In₂AlGaSe₆ (space group P1)
functional: MGGAC
conduction-band effective mass: 0.25 m₀

Cs₂Ga₂AsPO (space group Cm)
functional: DFT-PBEsol
conduction-band effective mass: 0.29 m₀

Li₂AgAsSe₄ (space group I4̄2m)
functional: vdW-DF-C09
remark: doubtful
conduction-band effective mass: 0.32 m₀

In₃Bi₂SbS₆ (space group Cm)
functional: r²SCAN+rVV10+SOC
conduction-band effective mass: 0.26 m₀

Ge₆TeS₅ (space group Cm)
functional: DFT-PBEsol
remark: doubtful: the gap is so narrow that the bands may be inverted
conduction-band effective mass: 0.14 m₀

BaSiF₆ (space group Fm3̄m)
functional: DFT (LDA)
conduction-band effective mass: 0.61 m₀

Li₄YLu₃Pt₄Ge₄ (space group P4̄3m)
functional: MGGAC
conduction-band effective mass: 0.37 m₀

AgHg₂AlS₄ (space group I4̄2m)
functional: HISS
conduction-band effective mass: 0.18 m₀

Ba₂PbBr₃I₃ (space group P6̄2m)
functional: hybrid DFT (HSE06)
conduction-band effective mass: 0.69 m₀

AgAl₃P₂Te₂ (space group P4̄m2)
functional: hybrid DFT (HSE06)
conduction-band effective mass: 0.40 m₀

Fe₄As₄TeSe₃ (space group P1)
functional: DFT-PBEsol
conduction-band effective mass: 1.13 m₀

ScBi2SbTe6 (space group Pm), sheet, 1 layer
functional: HISS
remark: doubtful
conduction-band effective mass: 0.24 m₀

Mg3Cd3SSe5 (space group Cm)
functional: DFT-PBEsol
conduction-band effective mass: 0.15 m₀

K₄CuAgSbBi (space group Cm)
functional: N12
conduction-band effective mass: 0.19 m₀

Hf₂Zr₃SSe₉ (space group Cm)
functional: rev-vdW-DF2
remark: doubtful: the gap is so narrow that the bands may be inverted
conduction-band effective mass: 0.43 m₀

SnBiSbTe4 (space group P2/m)
functional: rVV10
remark: doubtful: the gap is so narrow that the bands may be inverted
conduction-band effective mass: 0.10 m₀